α-cristobalite SiO₂(101) with a single-silanol density of 4.9 nm⁻², reaction Si-O-H* + SiMe3(NMe2) → Si-O-SiMe3* + HNMe2 (next cycle's ligand exchange; following O-H* + SiCl4 → O-SiCl3* + HCl and then O-SiCl3* + H2O → O-SiCl2(OH)* + HCl and then O-SiCl2(OH)* + H2O → O-SiCl(OH)2* + HCl and then O-SiCl(OH)2* + H2O → O-Si(OH)3* + HCl; the grafted Si is bonded to one O of the surface), cell area 1.63 nm²; rev-vdW-DF2//r²SCAN+rVV10 (remark: not checked against measurements); adsorption energy before reaction (negative if bound): -0.94 eV; reaction energy (from the separated reactants to the separated products): -0.91 eV; reaction energy (from the separated reactants to the separated products, at the best site found): -0.99 eV; reaction energy (from the separated reactants to the adsorbed products, before desorption): -1.22 eV; desorption energy of the gaseous product: 0.31 eV
otherwise H-terminated Ge(110), reaction Si3H8(g) → Si3H7* + H* (dissociative adsorption) at two bonded surface atoms (bare Ge and bare Ge), 1.36 nm² supercell; HSE06-D3(BJ)//r²SCAN+rVV10 with a ωB97M-V cluster correction (remark: not checked against measurements); adsorption energy before reaction (negative if bound): -0.66 eV; reaction energy (from the separated reactants to the product): -1.97 eV
β-phase Si₃N₄(0001) at coverages of 6.0 NH₂ nm⁻² and 6.0 NH nm⁻², reaction Ga-N-H* + Ti(NMe2)4 → Ga-N-Ti(NMe2)3* + HNMe2 (next cycle's ligand exchange; following N-H* + GaMe3 → N-GaMe2* + CH4 and then N-GaMe2* + NH3 → N-GaMe(NH2)* + CH4 and then N-GaMe(NH2)* + NH3 → N-Ga(NH2)2* + CH4; the grafted Ga is bonded to one N and one NH2 of the surface), cell area 1.50 nm²; rev-vdW-DF2//r²SCAN+rVV10 (remark: not checked against measurements); adsorption energy before reaction (negative if bound): -0.72 eV; reaction energy (from the separated reactants to the separated products): -0.23 eV; reaction energy (from the separated reactants to the separated products, at the best site found): -0.50 eV; reaction energy (from the separated reactants to the adsorbed products, before desorption): -0.47 eV; desorption energy of the gaseous product: 0.24 eV